DFT results

Ba<sub>2</sub>Zn<sub>3</sub>Se (R-3m, #166) | r²SCAN+rVV10 | solar-weighted absorptance of a planar surface 50 % | plasmonic quality factor −ε<sub>1</sub>/ε<sub>2</sub> at 633 nm 0.04 | R at 633 nm 46 %